Within DFT (r2SCAN), orthorhombic barium zinc gallium germanide (BaZnGa2Ge) (Imm2) is found to have a ratio of absorption cross-section to particle volume for a small sphere suspended in water at wavelengths of 400 to 700 nm of 11 μm²/μm³ and a ratio of absorption cross-section to particle volume for a small sphere suspended in water at wavelengths of 700 to 1350 nm of 5.1 μm²/μm³. Ruddlesden–Popper potassium tetrafluoronickelate(II) was studied in hybrid DFT (HSE06), where its calculated bandgap equals 6.34 eV. Within r2SCAN+U shifted to the HSE06 gap, trigonal radium nickel osmium oxide (RaNiOsO6) (P312) is found to have a refractive index in the long-wavelength limit of 2.55, an electronic contribution to the dielectric constant of 6.52, a real refractive index (589 nm) of 2.71, a Δn (long-wavelength limit) of 0.292, a birefringence at 589 nm of 0.222 and a direct absorption edge (α = 1 μm⁻¹) of 1.40 eV. Within DFT (r2SCAN), monoclinic zirconium tungsten aluminum carbide (Zr4W2Al3C3) (C2/c) is found to have a main component Vzz of the EFG tensor at W of -3.64 ×10²¹ V/m² and an EFG asymmetry parameter η at the W site of 0.12. triclinic C7H8BrCuNO (P-1) was studied in r2SCAN+rVV10, where its ΔEf equals -0.17 eV per atom. Within r2SCAN+U, NaMg2VF8 (Cmmm) is found to have a local magnetic moment on V of 1.53 μ_B. La2ScPt2 (P4/mbm) was studied in DFT (r2SCAN), where its ωp equals 2.86 eV, its root-mean-square Fermi velocity equals 2.61 ×10⁵ m/s, its ρ0 × λ equals 17.6 ×10⁻¹⁶ Ω m², its smallest intraband plasma frequency equals 2.70 eV, its largest principal plasma frequency equals 3.15 eV and its ρλ product along the best axis equals 14.6 ×10⁻¹⁶ Ω m². tetragonal C10H8CdN2O4S (P-42_1m) was studied in r2SCAN+rVV10, where its mass density equals 2.18 g cm⁻³.